Relaxed structures from a DFT study of these cases:
- Cu on Si's site with added H near the interface of SiO2 on Si(001)
- Cu on Si's site near the interface of SiO2 on Si(001)

They can include metastable forms and reference structures, such as a clean host or a free molecule. Learned potentials proposed many of the starting structures, and made any amorphous part.

A periodic cell (CuH7O86Si165, charge +1, net moment 1 μB), relaxed in r2SCAN:
259
Lattice="12.1738 0 0 0 12.1738 0 -0.3008 0.1299 29.8115" pbc="T T T"
O 0.976 8.323 0.007
O 5.98 6.067 0.105
Si 9.372 11.246 0.1
O 3.821 1.389 0.217
Si 2.472 8.946 0.395
Si 2.269 0.926 0.528
O 10.421 10.077 0.473
Si 4.491 5.551 0.631
Si 11.736 7.672 0.626
Si 7.125 10.564 0.616
Si 5.302 1.922 0.69
Si 11.915 3.909 0.724
Si 7.47 6.615 0.663
Si 9.566 3.28 0.885
O 9.895 0.293 1.013
Si 2.33 10.982 1.679
Si 3.527 7.339 1.828
Si 6.123 0.075 1.918
Si 1.122 2.435 1.946
Si 7.21 8.588 1.926
Si 10.911 9.428 1.919
Si 8.421 4.961 2.031
Si 12.109 5.864 1.988
Si 4.83 3.735 2.071
Si 9.67 1.388 2.211
Si 4.181 11.559 3.137
Si 5.335 8.007 3.239
Si 0.521 10.412 3.154
Si 2.927 3.139 3.31
Si 1.772 6.638 3.257
Si 9.044 9.089 3.327
Si 7.812 0.684 3.426
Si 11.588 1.781 3.442
Si 6.651 4.28 3.41
Si 10.251 5.551 3.385
Si 1.129 8.548 4.544
Si 3.556 1.217 4.559
Si 5.997 6.174 4.644
Si 4.755 9.804 4.626
Si 10.882 3.673 4.694
Si 2.368 4.912 4.725
Si 8.446 10.959 4.67
Si -0.044 12.105 4.716
Si 7.214 2.472 4.788
Si 9.653 7.34 4.76
Si 1.783 0.608 6.006
Si 5.338 1.831 6.02
Si 0.522 4.304 6.046
Si 4.206 5.523 6.04
Si 11.523 7.971 6.017
Si 2.934 9.155 5.971
Si 6.593 10.373 6.009
Si 10.264 11.56 6.042
Si 9.071 3.067 6.079
Si 7.803 6.734 6.063
Si 9.675 1.227 7.408
Si 1.145 2.446 7.363
Si 4.784 3.668 7.384
Si 8.433 4.897 7.414
Si -0.074 6.134 7.391
Si 3.567 7.348 7.378
Si 7.195 8.561 7.406
Si 10.877 9.758 7.415
Si 2.362 10.968 7.377
Si 5.986 12.193 7.39
Si 7.822 0.644 8.743
Si 11.501 1.862 8.749
Si 2.96 3.061 8.729
Si 1.753 6.72 8.746
Si 0.528 10.413 8.745
Si 6.608 4.265 8.761
Si 10.272 5.523 8.753
Si 5.385 7.933 8.774
Si 9.031 9.158 8.763
Si 4.165 11.571 8.756
Si -0.073 0.058 10.129
Si 3.56 1.24 10.105
Si 7.245 2.465 10.133
Si 10.913 3.703 10.117
Si 2.379 4.877 10.093
Si 5.995 6.084 10.132
Si 9.606 7.312 10.116
Si 1.111 8.558 10.066
Si 4.767 9.751 10.129
Si 8.421 10.997 10.108
Si 11.453 7.954 11.416
Si 1.743 0.668 11.507
Si 5.394 1.845 11.453
Si 9.086 3.121 11.485
Si 0.59 4.298 11.489
Si 4.175 5.461 11.507
Si 7.813 6.68 11.527
Si 2.915 9.11 11.454
Si 6.59 10.385 11.473
Si 10.242 11.645 11.457
Si 0.077 6.204 12.745
Si 10.77 9.762 12.748
Si 9.689 1.312 12.84
Si 3.426 7.247 12.825
Si 7.119 8.527 12.806
Si 2.306 10.938 12.781
Si 5.979 12.217 12.83
Si 1.211 2.501 12.927
Si 4.833 3.632 12.867
Si 8.519 4.897 12.941
Si 8.941 9.193 14.133
Si 0.426 10.338 14.079
Si 4.122 11.533 14.139
Si 7.815 0.76 14.152
Si 11.506 1.918 14.243
Si 10.485 5.595 14.216
Si 5.273 7.921 14.189
Si 3.079 3.032 14.34
Si 6.622 4.235 14.293
Cu 1.776 6.636 14.292
H 0.711 7.217 15.401
Si 8.335 11.076 15.419
Si 5.977 6.149 15.512
Si 9.748 7.455 15.476
Si -0.134 12.143 15.46
Si 3.597 1.086 15.63
Si 2.612 4.934 15.636
Si 4.744 9.759 15.554
Si 10.981 3.759 15.651
Si 0.884 8.718 15.726
Si 7.172 2.395 15.759
Si 7.954 6.603 16.658
Si 1.774 0.112 16.823
Si 6.421 10.922 16.782
Si 10.188 11.512 16.766
Si 8.927 3.573 16.889
Si 2.825 9.351 16.87
Si 5.539 1.05 17.009
Si 0.745 4.395 16.957
O 8.308 5.077 17.123
Si 4.383 5.511 17.11
Si 11.123 8.615 17.064
O 2.326 10.831 17.361
O 10.514 10.062 17.476
O 0.392 5.852 17.606
H 9.916 0.342 17.828
H 4.967 4.346 17.842
O 7.838 7.627 17.92
O 1.256 0.827 18.187
O 1.068 3.43 18.241
O 3.066 8.383 18.173
O 6.892 10.164 18.17
O 9.259 3.116 18.424
O 11.285 7.885 18.506
Si 4.164 7.284 18.69
Si 7.032 8.687 18.832
Si 11.705 6.371 18.873
O 10.376 5.477 18.995
O 5.534 8.103 18.989
Si 1.596 2.139 19.059
Si 4.614 1.352 19.217
O 3.21 2.206 19.241
Si 9.683 4.154 19.608
O 4.329 12.024 19.804
O 5.635 2.139 20.198
O 0.436 6.329 20.188
O 3.721 6.723 20.169
O 7.846 8.827 20.212
O 8.402 4.635 20.435
O 0.803 1.996 20.462
O 10.776 3.428 20.509
H 2.145 11.002 20.596
O 6.074 5.724 20.803
O 10.606 0.881 21.136
O 8.017 1.484 21.071
H 2.432 7.952 21.13
O 8.728 11.157 21.119
Si 3.474 11.391 21.059
Si 11.551 2.206 21.197
Si 4.718 6.359 21.42
Si 6.567 2.034 21.518
Si 7.276 4.927 21.532
Si 8.14 9.71 21.54
Si 9.123 0.451 21.645
Si 0.557 6.932 21.681
O 4.23 10.103 21.681
O 1.73 8.036 21.784
O 6.736 3.521 22.132
O 11.334 7.631 22.07
O 3.361 0.356 22.207
O 5.085 7.706 22.219
O 6.743 9.83 22.331
O 4.018 5.245 22.352
O 9.222 9.043 22.514
O 5.879 1.071 22.636
O 0.805 5.657 22.646
Si 5.255 9.268 22.599
O 11.786 2.652 22.733
O 7.788 5.848 22.763
Si 4.354 1.134 23.212
O 3.916 2.683 23.18
O 9.981 4.581 23.206
Si 10.406 8.237 23.23
O 9.033 0.54 23.26
Si 3.889 4.226 23.604
Si 11.006 3.515 23.861
Si 8.963 5.657 23.861
O 9.74 7.047 24.116
Si 1.089 5.296 24.187
O 11.304 9.15 24.229
O 4.993 9.438 24.198
O 2.468 4.49 24.314
O 11.3 0.237 24.458
Si 9.851 0.937 24.587
O 4.261 0.446 24.684
O -0.085 4.322 24.749
O 5.057 4.504 24.7
O 10.097 2.525 24.755
O 1.148 6.664 25.031
O 1.707 11.996 24.959
O 4.815 7.051 25.131
O 8.387 5.112 25.261
Si 5.444 8.506 25.45
O 7.071 8.487 25.6
Si 0.228 12.16 25.6
Si 11.191 9.382 25.837
Si 3.097 12.276 25.756
O 9.061 0.443 25.886
Si 4.955 5.622 25.866
O 9.597 9.431 26.098
O -0.234 10.756 26.302
Si 1.124 7.377 26.477
O 2.269 8.522 26.5
O 0.32 1.323 26.556
O 11.872 8.139 26.643
Si 8.081 9.261 26.612
O 2.92 1.397 26.727
Si 7.754 5.07 26.737
O 3.317 11.008 26.732
O 3.685 5.265 26.78
O 6.288 5.748 26.762
O 7.458 10.744 26.817
O 4.829 8.973 26.88
O 7.463 3.546 27.176
Si 3.333 9.479 27.248
Si 8.28 12.09 27.173
Si 1.564 1.933 27.443
O 1.754 3.553 27.611
O 1.386 6.213 27.596
O 7.27 1.026 27.757
Si 2.478 5.01 27.809
O 8.743 5.862 27.757
O 8.178 8.465 28.018
Si 7.289 2.509 28.391
O 9.331 11.729 28.352
Si 8.746 7.144 28.778
O 3.029 9.38 28.842
O 1.277 1.217 28.876
H -0.152 4.279 29.13
O 5.898 2.612 29.237
H 6.03 10.475 29.19
O 8.564 2.788 29.343
O 3.154 5.152 29.282
O 10.274 7.411 29.322

A periodic cell (CuH7O86Si165, charge +2), relaxed in r2SCAN:
259
Lattice="12.1738 0 0 0 12.1738 0 -0.3008 0.1299 29.8115" pbc="T T T"
O 0.97 8.332 0.013
O 5.975 6.078 0.107
Si 9.37 11.257 0.095
O 3.815 1.403 0.222
Si 2.467 8.957 0.388
Si 2.262 0.942 0.519
O 10.413 10.081 0.472
Si 4.485 5.563 0.622
Si 11.728 7.68 0.621
Si 7.12 10.581 0.609
Si 5.297 1.938 0.682
Si 11.907 3.926 0.716
Si 7.467 6.629 0.657
Si 9.556 3.291 0.881
O 9.897 0.297 1.018
Si 2.326 10.996 1.684
Si 3.525 7.352 1.83
Si 6.117 0.089 1.917
Si 1.112 2.453 1.942
Si 7.205 8.605 1.923
Si 10.902 9.44 1.919
Si 8.416 4.974 2.029
Si 12.105 5.875 1.994
Si 4.824 3.751 2.072
Si 9.664 1.398 2.207
Si 4.178 11.572 3.135
Si 5.334 8.021 3.234
Si 0.516 10.423 3.15
Si 2.92 3.152 3.301
Si 1.769 6.653 3.254
Si 9.038 9.102 3.326
Si 7.804 0.698 3.424
Si 11.58 1.797 3.438
Si 6.647 4.295 3.406
Si 10.244 5.564 3.383
Si 1.127 8.565 4.548
Si 3.549 1.233 4.56
Si 5.994 6.19 4.645
Si 4.752 9.818 4.627
Si 10.878 3.687 4.696
Si 2.362 4.925 4.724
Si 8.442 10.976 4.673
Si 12.121 12.12 4.714
Si 7.209 2.489 4.789
Si 9.65 7.355 4.761
Si 1.777 0.618 6.002
Si 5.332 1.849 6.015
Si 0.518 4.319 6.044
Si 4.201 5.537 6.034
Si 11.52 7.985 6.016
Si 2.933 9.172 5.97
Si 6.591 10.383 6.008
Si 10.261 11.574 6.043
Si 9.068 3.079 6.078
Si 7.801 6.746 6.062
Si 5.981 0.038 7.381
Si 9.671 1.245 7.415
Si 1.138 2.462 7.364
Si 4.778 3.687 7.385
Si 8.438 4.914 7.415
Si -0.073 6.151 7.393
Si 3.566 7.366 7.376
Si 7.197 8.574 7.411
Si 10.873 9.774 7.415
Si 2.355 10.986 7.378
Si 7.818 0.645 8.738
Si 2.954 3.073 8.729
Si 1.753 6.737 8.744
Si 0.523 10.422 8.744
Si 4.165 11.59 8.744
Si 11.503 1.875 8.754
Si 6.609 4.27 8.752
Si 10.278 5.533 8.757
Si 5.382 7.943 8.771
Si 9.035 9.162 8.768
Si -0.078 0.07 10.128
Si 3.558 1.256 10.102
Si 7.242 2.47 10.121
Si 10.916 3.721 10.131
Si 2.379 4.901 10.098
Si 6.007 6.095 10.122
Si 9.621 7.324 10.128
Si 1.115 8.577 10.065
Si 4.775 9.778 10.113
Si 8.419 11.003 10.107
Si 5.402 1.84 11.448
Si 11.468 7.973 11.434
Si 2.925 9.136 11.43
Si 1.747 0.67 11.499
Si 9.078 3.119 11.477
Si 0.598 4.312 11.506
Si 4.186 5.46 11.497
Si 7.816 6.684 11.522
Si 6.593 10.386 11.472
Si 10.243 11.652 11.455
Si 9.682 1.314 12.834
Si 0.031 6.222 12.788
Si 3.469 7.296 12.77
Si 7.128 8.527 12.804
Si 10.786 9.793 12.759
Si 2.303 10.95 12.779
Si 5.989 12.217 12.833
Si 1.201 2.504 12.92
Si 4.848 3.633 12.861
Si 8.495 4.886 12.927
Si 8.951 9.193 14.123
Si 0.458 10.324 14.106
Si 4.138 11.504 14.126
Si 7.828 0.745 14.166
Si 11.504 1.911 14.234
Si 10.43 5.572 14.214
Cu 1.718 6.775 14.215
Si 5.283 7.912 14.183
Si 3.107 2.945 14.309
Si 6.625 4.219 14.3
H 2.719 6.042 15.288
Si 8.344 11.056 15.434
Si 5.979 6.128 15.513
Si 9.724 7.433 15.451
Si 0.937 8.503 15.501
Si -0.129 12.154 15.452
Si 3.598 1.021 15.646
Si 10.964 3.746 15.635
Si 4.748 9.738 15.55
Si 7.167 2.377 15.767
Si 2.753 4.633 15.904
Si 7.95 6.598 16.668
Si 2.788 9.248 16.782
Si 6.422 10.906 16.788
Si 10.23 11.457 16.756
Si 1.766 12.198 16.843
Si 8.92 3.563 16.902
Si 11.221 8.522 16.943
Si 5.54 1.032 17.022
Si 0.704 4.293 16.996
O 8.314 5.071 17.122
Si 4.548 5.41 17.237
O 2.254 10.702 17.309
O 10.666 9.993 17.352
O 0.468 5.766 17.633
H 9.958 0.213 17.882
O 7.817 7.61 17.933
H 5.264 4.33 17.971
O 3.046 8.255 18.068
O 1.298 0.687 18.249
O 0.95 3.265 18.232
O 6.903 10.157 18.174
O 9.268 3.112 18.431
O 11.374 7.84 18.409
Si 4.171 7.25 18.699
Si 7.02 8.681 18.843
Si 11.754 6.343 18.862
O 10.414 5.46 18.978
O 5.508 8.125 18.977
Si 1.573 2.038 19.085
Si 4.595 1.343 19.223
O 3.187 2.198 19.22
Si 9.706 4.153 19.613
O 4.301 12.015 19.797
O 5.609 2.137 20.201
O 0.456 6.339 20.193
O 3.718 6.726 20.182
O 7.826 8.815 20.225
O 8.423 4.652 20.429
O 0.799 1.927 20.495
O 10.797 3.415 20.507
H 2.128 10.991 20.611
O 6.079 5.732 20.798
O 10.585 0.872 21.141
O 7.998 1.473 21.056
O 8.714 11.148 21.122
Si 3.458 11.383 21.067
Si 11.543 2.183 21.214
H 2.439 7.967 21.165
Si 4.723 6.357 21.431
Si 6.557 2.034 21.514
Si 7.286 4.934 21.523
Si 9.101 0.445 21.647
Si 8.128 9.704 21.55
Si 0.558 6.938 21.691
O 4.222 10.097 21.682
O 1.728 8.042 21.81
O 6.742 3.525 22.112
O 11.329 7.635 22.064
O 3.358 0.358 22.204
O 5.087 7.706 22.226
O 6.734 9.833 22.344
O 4.025 5.242 22.356
O 9.213 9.037 22.519
O 5.872 1.079 22.638
O 0.796 5.657 22.65
Si 5.246 9.269 22.608
O 11.777 2.64 22.744
O 7.791 5.851 22.758
Si 4.347 1.137 23.213
O 3.908 2.685 23.181
O 9.979 4.578 23.204
Si 10.405 8.236 23.23
O 9.009 0.549 23.261
Si 3.885 4.226 23.61
Si 10.999 3.512 23.867
Si 8.964 5.658 23.858
O 9.745 7.044 24.116
Si 1.081 5.297 24.191
O 11.301 9.151 24.227
O 4.978 9.439 24.204
O 2.465 4.497 24.319
O 11.28 0.237 24.459
Si 9.832 0.941 24.587
O 4.252 0.447 24.683
O 5.052 4.501 24.707
O 10.084 2.527 24.761
O -0.089 4.319 24.753
O 1.137 6.665 25.034
O 1.693 12.005 24.954
O 4.81 7.051 25.137
O 8.383 5.116 25.258
Si 5.435 8.508 25.453
O 7.062 8.491 25.601
Si 0.215 12.165 25.596
Si 11.184 9.388 25.834
Si 3.084 12.281 25.751
O 9.039 0.45 25.884
Si 4.951 5.623 25.871
O 9.588 9.44 26.091
O -0.241 10.761 26.302
Si 1.112 7.382 26.477
O 2.258 8.526 26.503
O 0.307 1.329 26.554
O 11.861 8.145 26.646
Si 8.075 9.266 26.608
O 2.908 1.403 26.723
Si 7.751 5.071 26.732
O 3.304 11.014 26.729
O 3.681 5.268 26.787
O 6.285 5.747 26.768
O 7.448 10.745 26.827
O 4.819 8.977 26.883
O 7.463 3.545 27.169
Si 3.323 9.486 27.242
Si 8.268 12.094 27.174
Si 1.552 1.94 27.433
O 1.743 3.559 27.613
O 1.377 6.22 27.6
O 7.258 1.025 27.77
Si 2.467 5.017 27.806
O 8.739 5.859 27.759
O 8.179 8.469 28.014
O 9.328 11.74 28.35
Si 7.281 2.515 28.386
Si 8.742 7.146 28.769
O 3.021 9.392 28.841
O 1.268 1.227 28.872
H -0.154 4.3 29.124
O 5.89 2.629 29.233
H 6.019 10.49 29.188
O 8.553 2.795 29.344
O 3.142 5.161 29.285
O 10.269 7.412 29.323

A periodic cell (CuH7O86Si165, charge +2), relaxed in r2SCAN:
259
Lattice="12.1738 0 0 0 12.1738 0 -0.3008 0.1299 29.8115" pbc="T T T"
O 0.975 8.315 0.012
O 5.979 6.058 0.107
Si 9.376 11.239 0.09
O 3.824 1.386 0.225
Si 2.472 8.939 0.384
Si 2.271 0.925 0.518
O 10.418 10.063 0.471
Si 4.487 5.545 0.62
Si 11.732 7.663 0.619
Si 7.127 10.56 0.605
Si 5.308 1.919 0.682
Si 11.914 3.904 0.718
Si 7.471 6.609 0.655
Si 9.563 3.272 0.88
O 9.903 0.279 1.014
Si 2.332 10.977 1.682
Si 3.528 7.333 1.832
Si 6.126 0.067 1.917
Si 1.121 2.433 1.947
Si 7.208 8.584 1.921
Si 10.907 9.421 1.917
Si 8.42 4.954 2.028
Si 12.109 5.856 1.994
Si 4.83 3.731 2.072
Si 9.672 1.377 2.205
Si 0.52 10.403 3.148
Si 4.185 11.553 3.133
Si 5.337 8.001 3.236
Si 2.928 3.132 3.307
Si 1.772 6.631 3.255
Si 9.041 9.079 3.323
Si 7.814 0.676 3.423
Si 11.587 1.776 3.439
Si 6.652 4.274 3.408
Si 10.248 5.542 3.384
Si 1.129 8.543 4.55
Si 3.561 1.209 4.563
Si 5.996 6.167 4.647
Si 4.756 9.797 4.628
Si 10.884 3.665 4.698
Si 2.367 4.902 4.728
Si 8.448 10.95 4.672
Si -0.043 12.096 4.715
Si 7.218 2.462 4.789
Si 9.65 7.331 4.762
Si 1.783 0.601 6.004
Si 5.341 1.826 6.021
Si 0.521 4.3 6.048
Si 4.204 5.515 6.04
Si 11.521 7.964 6.016
Si 2.935 9.15 5.971
Si 6.595 10.367 6.009
Si 10.266 11.553 6.041
Si 9.071 3.061 6.08
Si 7.802 6.727 6.065
Si 9.677 1.22 7.412
Si 1.147 2.438 7.366
Si 4.786 3.66 7.387
Si 8.433 4.89 7.418
Si 12.098 6.129 7.397
Si 3.566 7.342 7.38
Si 7.194 8.553 7.41
Si 10.877 9.75 7.42
Si 2.362 10.961 7.382
Si 5.988 12.186 7.395
Si 7.823 0.639 8.745
Si 2.96 3.055 8.73
Si 1.751 6.716 8.748
Si 0.528 10.408 8.749
Si 11.501 1.857 8.75
Si 6.606 4.261 8.763
Si 10.271 5.517 8.757
Si 5.383 7.929 8.776
Si 9.033 9.152 8.766
Si 4.164 11.568 8.758
Si -0.072 0.051 10.133
Si 3.562 1.236 10.108
Si 7.246 2.461 10.134
Si 10.912 3.696 10.121
Si 2.378 4.871 10.095
Si 5.994 6.08 10.134
Si 9.605 7.304 10.122
Si 1.109 8.549 10.073
Si 4.763 9.743 10.136
Si 8.421 10.991 10.11
Si 11.453 7.951 11.424
Si 1.742 0.666 11.507
Si 5.394 1.843 11.454
Si 9.081 3.119 11.487
Si 0.588 4.29 11.488
Si 4.173 5.456 11.508
Si 7.81 6.677 11.529
Si 2.91 9.108 11.461
Si 6.59 10.384 11.474
Si 10.241 11.644 11.459
Si 0.066 6.188 12.75
Si 9.687 1.309 12.84
Si 3.431 7.237 12.837
Si 7.118 8.526 12.806
Si 10.766 9.759 12.751
Si 2.303 10.936 12.784
Si 5.98 12.215 12.829
Si 1.209 2.498 12.927
Si 4.835 3.63 12.867
Si 8.512 4.894 12.943
Si 8.939 9.192 14.136
Si 0.422 10.343 14.082
Si 4.12 11.54 14.14
Si 7.812 0.761 14.154
Si 11.501 1.919 14.242
Si 10.472 5.59 14.218
Si 5.279 7.926 14.194
Si 3.073 3.039 14.338
Si 6.617 4.235 14.297
Cu 1.761 6.67 14.291
H 0.677 7.22 15.39
Si 8.332 11.076 15.418
Si 5.976 6.151 15.514
Si 9.744 7.453 15.476
Si -0.14 12.147 15.459
Si 3.596 1.092 15.632
Si 2.607 4.948 15.623
Si 4.741 9.764 15.553
Si 10.973 3.757 15.651
Si 0.879 8.717 15.728
Si 7.168 2.395 15.76
Si 7.952 6.605 16.664
Si 1.769 0.116 16.824
Si 6.419 10.925 16.785
Si 10.183 11.516 16.769
Si 8.922 3.572 16.895
Si 2.824 9.352 16.873
Si 5.535 1.054 17.015
Si 0.733 4.407 16.951
O 8.302 5.075 17.119
Si 4.375 5.521 17.106
Si 11.116 8.616 17.069
O 2.318 10.832 17.352
O 10.511 10.066 17.472
O 0.383 5.862 17.6
H 9.909 0.347 17.829
H 4.944 4.334 17.815
O 7.84 7.633 17.919
O 1.253 0.834 18.183
O 1.084 3.436 18.219
O 3.064 8.385 18.171
O 6.889 10.165 18.168
O 9.258 3.115 18.426
O 11.277 7.888 18.508
Si 4.161 7.286 18.696
Si 7.031 8.689 18.836
Si 11.699 6.373 18.877
O 10.372 5.476 18.987
O 5.534 8.102 18.98
Si 1.597 2.147 19.055
Si 4.61 1.353 19.225
O 3.21 2.21 19.234
Si 9.68 4.156 19.611
O 4.32 12.023 19.799
O 5.634 2.138 20.198
O 0.436 6.33 20.185
O 3.72 6.723 20.17
O 7.845 8.829 20.213
O 8.396 4.638 20.431
O 0.801 2.01 20.453
O 10.777 3.435 20.508
H 2.139 11.001 20.596
O 6.069 5.722 20.802
O 10.606 0.885 21.126
O 8.017 1.484 21.064
H 2.43 7.964 21.139
O 8.731 11.157 21.116
Si 3.469 11.389 21.06
Si 11.55 2.21 21.196
Si 4.716 6.357 21.424
Si 6.569 2.032 21.519
Si 7.272 4.927 21.532
Si 8.14 9.714 21.542
Si 9.125 0.453 21.64
Si 0.555 6.932 21.681
O 4.227 10.1 21.678
O 1.722 8.041 21.787
O 6.736 3.52 22.131
O 11.328 7.626 22.065
O 3.361 0.356 22.204
O 5.085 7.707 22.216
O 6.74 9.835 22.329
O 4.014 5.246 22.354
O 9.219 9.044 22.516
O 5.88 1.068 22.634
O 0.805 5.656 22.643
Si 5.254 9.269 22.598
O 11.785 2.651 22.732
O 7.786 5.849 22.761
Si 4.355 1.133 23.211
O 3.918 2.681 23.176
O 9.979 4.577 23.201
Si 10.404 8.234 23.227
O 9.034 0.544 23.254
Si 3.887 4.223 23.603
Si 11.004 3.514 23.86
Si 8.962 5.656 23.856
O 9.739 7.044 24.114
Si 1.088 5.294 24.184
O 11.305 9.145 24.226
O 4.992 9.436 24.197
O 2.466 4.484 24.315
O 11.298 0.233 24.456
Si 9.85 0.936 24.583
O 4.262 0.444 24.682
O -0.088 4.323 24.748
O 5.055 4.499 24.7
O 10.098 2.523 24.756
O 1.151 6.661 25.029
O 1.706 11.994 24.957
O 4.815 7.047 25.133
O 8.387 5.109 25.257
Si 5.444 8.503 25.447
O 7.071 8.481 25.599
Si 0.227 12.155 25.595
Si 11.191 9.379 25.832
Si 3.096 12.274 25.752
O 9.056 0.441 25.88
Si 4.955 5.618 25.865
O 9.598 9.428 26.096
O -0.233 10.752 26.301
Si 1.122 7.375 26.472
O 2.267 8.52 26.501
O 0.317 1.319 26.555
O 11.87 8.136 26.643
Si 8.082 9.255 26.607
O 2.919 1.396 26.725
Si 7.753 5.062 26.729
O 3.316 11.008 26.733
O 3.686 5.261 26.783
O 6.288 5.739 26.764
O 7.458 10.736 26.821
O 4.829 8.971 26.878
O 7.465 3.537 27.169
Si 3.333 9.478 27.24
Si 8.281 12.083 27.167
Si 1.561 1.931 27.433
O 1.749 3.551 27.611
O 1.384 6.213 27.597
O 7.27 1.014 27.763
Si 2.473 5.008 27.801
O 8.742 5.848 27.757
O 8.182 8.459 28.015
O 9.336 11.725 28.346
Si 7.29 2.502 28.383
Si 8.745 7.134 28.767
O 3.029 9.377 28.84
O 1.278 1.22 28.873
H -0.145 4.273 29.127
O 5.901 2.61 29.235
H 6.025 10.469 29.185
O 8.563 2.78 29.341
O 3.147 5.147 29.282
O 10.273 7.396 29.322
